{"compound": "In-Ga-Zn oxide (amorphous, 1:1:2 metal atomic ratio)", "system": "Ga atom (bonded to 5 O; 3.54 Å from the defect) at interstitial H (charge -1; as a hydroxyl; nearest metals Zn at 2.5 Å, In at 2.6 Å, Zn at 2.6 Å, Zn at 2.9 Å and Zn at 3.0 Å)", "method": "LAK on r2SCAN geometries", "remark": "such values missed their lab check; a learned potential made the glass; it may ionize in a larger cell; metals trap two of the electrons, and in HSE06 such forms are almost never as stable as charge +1; includes a lasting rearrangement of the glass", "⁷¹Ga QCC (C_Q) [MHz]": 21.1}
{"compound": "amorphous In-Ga oxide (In:Ga = 1:5)", "system": "Ga atom (neighbours O at 1.86, 1.87 and 1.92 Å; H at 1.53 Å; nearest metal Ga at 2.94 Å; 1.53 Å from the defect) at interstitial H (charge -1; as H on metal; nearest metals Ga at 1.5 Å, Ga at 2.5 Å, In at 2.5 Å, Ga at 3.0 Å and Ga at 3.2 Å)", "method": "HSE06 on r2SCAN geometries", "remark": "such values missed their lab check; a learned potential made the glass; usually not the lowest form at this charge; includes a lasting rearrangement of the glass", "⁷¹Ga QCC (C_Q) [MHz]": -34.7, "quadrupolar asymmetry": 0.69}
{"compound": "In-Ga-Zn oxide (amorphous, 1:3:2 metal atomic ratio)", "system": "Ga atom (bonded to 4 O at 1.80 to 1.89 Å) (the 4th highest in coupling of 4 such), quenched, defect-free, sample ID 4", "method": "LAK on r2SCAN geometries", "remark": "such values missed their lab check; a learned potential made the glass", "⁷¹Ga QCC (C_Q) [MHz]": -20.0}
{"compound": "amorphous In-Ga oxide (In:Ga = 2:1)", "system": "Ga atom (bonded to 5 O; 3.97 Å from the defect) at interstitial H (charge -1; as a hydroxyl; nearest metals Ga at 2.4 Å, In at 2.6 Å, In at 2.6 Å, Ga at 2.8 Å and In at 2.9 Å)", "method": "r²SCAN", "remark": "such values missed their lab check; a learned potential made the glass; metals trap two of the electrons, and in HSE06 such forms are almost never as stable as charge +1", "⁷¹Ga QCC (C_Q) [MHz]": -5.0, "quadrupolar asymmetry": 0.33}
{"compound": "underdense amorphous InGaZnO₄ of density 4.75 g/cm³", "system": "Ga atom (bonded to 4 O; 3.15 Å from the defect) at an O vacancy holding one H (charge -1; as H on metal; the missing O was bonded to 3 In; nearest metals In at 2.0 Å, In at 2.2 Å, In at 2.3 Å, Ga at 3.2 Å and Zn at 3.6 Å)", "method": "LAK on r2SCAN geometries", "remark": "such values missed their lab check; a learned potential made the glass; it may ionize in a larger cell; metals trap two of the electrons, and in HSE06 such forms are almost never as stable as charge +1", "⁷¹Ga QCC (C_Q) [MHz]": -14.9}
{"compound": "In-Ga-Zn oxide (amorphous, 4:2:3 metal atomic ratio)", "system": "Ga atom (bonded to 5 O; 3.45 Å from the defect) at an O vacancy holding two H (charge +2; as one H on metal and a hydroxyl; the missing O was bonded to 3 In; nearest metals In at 2.0 Å, In at 2.2 Å, In at 2.2 Å, Ga at 3.0 Å and Zn at 3.1 Å)", "method": "LAK on r2SCAN geometries", "remark": "such values missed their lab check; a learned potential made the glass", "⁷¹Ga QCC (C_Q) [MHz]": -8.8}
{"compound": "In-Ga-Zn oxide (amorphous, 3:2:1 metal atomic ratio)", "system": "Ga atom (bonded to 4 O; 3.80 Å from the defect) at an O vacancy holding one H (charge +1; as H on metal; the missing O was bonded to 2 In, 1 Ga and 1 Zn; nearest metals Ga at 1.9 Å, Zn at 2.5 Å, In at 2.7 Å, In at 3.1 Å and In at 3.6 Å)", "method": "r²SCAN", "remark": "such values missed their lab check; a learned potential made the glass", "⁷¹Ga QCC (C_Q) [MHz]": -14.5, "quadrupolar asymmetry": 0.47}
{"compound": "amorphous In-Ga-Zn oxide (In:Ga:Zn = 3:1:1)", "system": "Ga atom (bonded to 4 O; 2.35 Å from the defect) at an O vacancy holding two H (charge +2; as one H on metal and a hydroxyl; the missing O was bonded to 3 In and 1 Ga; nearest metals Ga at 1.7 Å, In at 2.3 Å, In at 2.6 Å, In at 2.9 Å and In at 3.3 Å)", "method": "HSE06 on r2SCAN geometries", "remark": "such values missed their lab check; a learned potential made the glass", "⁷¹Ga QCC (C_Q) [MHz]": 20.2}
{"compound": "In-Ga-Zn oxide (amorphous, 1:1:4 metal atomic ratio)", "system": "Ga atom (bonded to 4 O; 3.16 Å from the defect) at an O vacancy holding one H (charge +1; as H on metal; the missing O was bonded to 2 Ga and 1 Zn; nearest metals Zn at 1.9 Å, Ga at 1.9 Å, Ga at 1.9 Å, Ga at 3.2 Å and Ga at 3.4 Å)", "method": "LAK on r2SCAN geometries", "remark": "such values missed their lab check; a learned potential made the glass", "⁷¹Ga QCC (C_Q) [MHz]": -8.1}
{"compound": "In-Ga-Zn oxide (amorphous, 1:4:1 metal atomic ratio)", "system": "Ga atom (bonded to 5 O; to 4 O without the defect; 3.17 Å from the defect) at an O vacancy holding two H (charge +2; as one H on metal and a hydroxyl; the missing O was bonded to 1 In and 2 Ga; nearest metals Ga at 1.6 Å, Ga at 2.0 Å, In at 2.6 Å, Ga at 3.2 Å and Ga at 3.3 Å)", "method": "r²SCAN", "remark": "such values missed their lab check; a learned potential made the glass", "⁷¹Ga QCC (C_Q) [MHz]": -20.4, "quadrupolar asymmetry": 0.67}
{"compound": "amorphous In-Ga-O with In:Ga = 3:1", "system": "Ga atom (neighbours O at 1.81, 1.82, 1.83 and 1.93 Å; nearest metal Ga at 3.05 Å; 2.53 Å from the defect) at interstitial H (charge +1; as a hydroxyl; nearest metals Ga at 2.5 Å, In at 2.7 Å, Ga at 2.9 Å, Ga at 3.2 Å and In at 3.2 Å)", "method": "HSE06 on r2SCAN geometries", "remark": "such values missed their lab check; a learned potential made the glass; the sign means little, as η is near 1", "⁷¹Ga QCC (C_Q) [MHz]": -14.9, "quadrupolar asymmetry": 0.94}
{"compound": "amorphous In-Ga-Zn oxide (In:Ga:Zn = 1:2:1)", "system": "Ga atom (bonded to 4 O; 3.57 Å from the defect) at interstitial H (charge -1; as a hydroxyl; nearest metals Ga at 2.5 Å, Ga at 2.6 Å, Zn at 2.6 Å, In at 2.8 Å and Ga at 2.8 Å)", "method": "r²SCAN", "remark": "such values missed their lab check; a learned potential made the glass; it may ionize in a larger cell; metals trap two of the electrons, and in HSE06 such forms are almost never as stable as charge +1; the sign means little, as η is near 1", "⁷¹Ga QCC (C_Q) [MHz]": 14.6, "quadrupolar asymmetry": 0.94}
{"compound": "amorphous Ga2O3", "system": "Ga atom (bonded to 5 O; 3.43 Å from the defect) at an O vacancy (charge 0; the missing O was bonded to 3 Ga; nearest metals Ga at 1.3 Å, Ga at 1.8 Å, Ga at 1.9 Å, Ga at 3.2 Å and Ga at 3.4 Å)", "method": "r²SCAN", "remark": "such values missed their lab check; a learned potential made the glass; includes a lasting rearrangement of the glass", "⁷¹Ga QCC (C_Q) [MHz]": -15.4, "quadrupolar asymmetry": 0.18}
{"compound": "In-Ga-Zn oxide (amorphous, 2:1:1 metal atomic ratio)", "system": "Ga atom (bonded to 4 O at 1.79 to 1.89 Å), quenched, defect-free, sample ID 5", "method": "r2SCAN with semicore states", "remark": "such values missed their lab check; a learned potential made the glass; the sign means little, as η is near 1", "⁷¹Ga QCC (C_Q) [MHz]": 14.8}
{"compound": "amorphous Ga-Zn-O with Ga:Zn = 2:1", "system": "Ga atom (bonded to 4 O at 1.84 to 1.88 Å), quenched, defect-free, sample ID 1", "method": "r²SCAN", "remark": "such values missed their lab check; a learned potential made the glass", "⁷¹Ga QCC (C_Q) [MHz]": -5.9, "quadrupolar asymmetry": 0.43}
{"compound": "amorphous In-Ga-Zn oxide (In:Ga:Zn = 2:1:2)", "system": "Ga atom (bonded to 5 O; 3.44 Å from the defect) at interstitial H (charge -1; as H on metal; nearest metals Zn at 1.6 Å, Zn at 1.7 Å, Ga at 2.8 Å, Zn at 3.3 Å and Ga at 3.3 Å)", "method": "LAK on r2SCAN geometries", "remark": "such values missed their lab check; a learned potential made the glass; usually not the lowest form at this charge", "⁷¹Ga QCC (C_Q) [MHz]": -15.7}